Q: What does r2SCAN give for substitutional tungsten in C [Fd3̄m] (net magnetization 0 μB (q = +2), 1 μB (q = +1)) (remark: one charge would lose its carrier to a band; such values missed their lab check)?
A: The free-to-bound emission linewidth at 0 K (electron capture in charge state +2) is 0.16 eV.

Task: estimate the DD-r2SCAN result for a tin dopant on a hafnium site in zircon-type HfSiO₄ (net magnetization 1 μB (q = -1), 0 μB (q = -2)) (remark: one charge is never the lowest (negative U); such values missed their lab check).
Answer: free-to-bound emission linewidth at 0 K (electron capture in charge state -1) 0.65 eV and emission bandwidth at 0 K for hole capture by a center of charge -2 0.63 eV

Q: What does HISS give for Ni on B's site in BN [F-43m] (net spin 2 μB at charge -1 and 1 μB at charge -2) (remark: such values missed their lab check)?
A: The emission bandwidth at 0 K for hole capture by a center of charge -2 is 0.54 eV.

Task: estimate the DD-r2SCAN result for Ga on Si's site next to Se on Si's site in diamond cubic Si [Fd-3m] (net spin 0 μB at charge +1 and 1 μB at charge 0) (remark: such values missed their lab check).
Answer: free-to-bound emission linewidth at 0 K (electron capture in charge state +1) 0.06 eV and emission bandwidth at 0 K for hole capture by a center of charge 0 0.07 eV

Task: estimate the HSE06 result for B on C's site next to Mg on Si's site in 4H-SiC [P63mc] (on the hexagonal site of C and the hexagonal site of Si, net spin 0 μB at charge +3 and 1 μB at charge +2, in a metastable form at charge +2) (remark: it has rearranged away from the named sites; the same atoms are lower as another defect; one charge is never the lowest (negative U); such values missed their lab check).
Answer: free-to-bound emission linewidth at 0 K (electron capture in charge state +3) 0.38 eV and emission bandwidth at 0 K for hole capture by a center of charge +2 0.40 eV

Q: What does HSE06 give for a carbon dopant on a silicon site neighboring a carbon dopant on a silicon site in β-Si₃N₄ (μ_tot(q = -1) = 1 μB, μ_tot(q = -2) = 0 μB, q = -2 in a metastable atomic configuration) (remark: one charge is never the lowest (negative U); such values missed their lab check)?
A: The emission bandwidth at 0 K for hole capture by a center of charge -2 is 0.71 eV.

Task: estimate the r2SCAN result for a gold dopant on a gallium site in zinc blende GaAs [F4̄3m] (net magnetization 1 μB (q = -1), 0 μB (q = -2)) (remark: such values missed their lab check).
Answer: free-to-bound emission linewidth at 0 K (electron capture in charge state -1) 0.09 eV and emission bandwidth at 0 K for hole capture by a center of charge -2 0.09 eV

Task: estimate the r2SCAN result for a titanium dopant on an aluminum site neighboring hydrogen at an interstitial site in w-AlN (net magnetization 0 μB (q = 0), 1 μB (q = -1)) (remark: such values missed their lab check).
Answer: emission bandwidth at 0 K for hole capture by a center of charge -1 0.58 eV

Task: estimate the HISS result for a boron dopant on a silicon site neighboring a phosphorus dopant on a silicon site in α-quartz SiO₂ (μ_tot(q = +1) = 1 μB, μ_tot(q = 0) = 0 μB, q = 0 in a metastable atomic configuration) (remark: such values missed their lab check).
Answer: free-to-bound emission linewidth at 0 K (electron capture in charge state +1) 0.84 eV

Task: estimate the DD-r2SCAN result for substitutional aluminum neighboring substitutional indium in diamond-cubic Ge [Fd3̄m] (net magnetization 0 μB (q = 0), 1 μB (q = -1)) (remark: the pair isn't bound at some charges; such values missed their lab check).
Answer: free-to-bound emission linewidth at 0 K (electron capture in charge state 0) 0.10 eV

Task: estimate the DD-r2SCAN result for Cr on Ti's site in tetragonal SrTiO3 [I4/mcm] (net spin 1 μB at charge +1 and 2 μB at charge 0) (remark: depends on the cell's size; may include a distortion of the host itself; such values missed their lab check).
Answer: free-to-bound emission linewidth at 0 K (electron capture in charge state +1) 0.54 eV

Q: What does HSE06 give for an antimony antisite on the gallium site in zinc blende GaSb [F4̄3m] (net magnetization 1 μB (q = +1), 0 μB (q = 0)) (remark: such values missed their lab check)?
A: The emission bandwidth at 0 K for hole capture by a center of charge 0 is 0.07 eV.

Task: estimate the DD-r2SCAN result for a nitrogen dopant on an oxygen site neighboring a nitrogen dopant on an oxygen site in baddeleyite-type HfO₂ (O sites with 3 Hf ligands, mean bond length 2.08 Å, and 3 Hf ligands, mean bond length 2.08 Å, net spin moment 1 μB when the charge is +3 and 2 μB when it is +2, metastable geometry at charge +3) (remark: it has rearranged away from the named sites; the spin is unsure; such values missed their lab check).
Answer: free-to-bound emission linewidth at 0 K (electron capture in charge state +3) 0.59 eV

Q: What does r2SCAN give for a chromium dopant on a silicon site in sinoite (Si₂N₂O) (net magnetization 2 μB (q = 0), 3 μB (q = -1)) (remark: such values missed their lab check)?
A: The free-to-bound emission linewidth at 0 K (electron capture in charge state 0) is 0.60 eV and the emission bandwidth at 0 K for hole capture by a center of charge -1 is 0.60 eV.

Q: What does HISS give for an yttrium dopant on a zirconium site neighboring hydrogen at an interstitial site in ordered Hf₀.₅Zr₀.₅O₂ [Pc] (net magnetization 0 μB (q = 0), 1 μB (q = -1)) (remark: one charge is never the lowest (negative U); the host also self-traps holes; such values missed their lab check)?
A: The emission bandwidth at 0 K for hole capture by a center of charge -1 is 0.63 eV.

Task: estimate the HSE06 result for a carbon dopant on an oxygen site in A-type La₂O₃ (μ_tot(q = +4) = 0 μB, μ_tot(q = +3) = 1 μB, q = +4 in a metastable atomic configuration) (remark: one charge is never the lowest (negative U); the host also self-traps holes; such values missed their lab check).
Answer: emission bandwidth at 0 K for hole capture by a center of charge +3 0.50 eV